Simulation summary

With r2SCAN meta-GGA, we obtain for Ta substituting for Al at the Σ3 (112)[1-10] symmetric tilt grain boundary in RuAl with the CsCl structure (ground-state solute position, one solute per 0.87 nm² of boundary) (remark: the host has moments that may be an artifact) a r<sub>min</sub>(Ta–Ru) measured from the solute of 2.59 Å, a r<sub>min</sub>(Ta–Al) measured from the solute of 3.02 Å, a QTAIM charge of the Ta solute of 1.38 e and a site volume of the Ta solute from Voronoi tessellation of 14.2 Å³.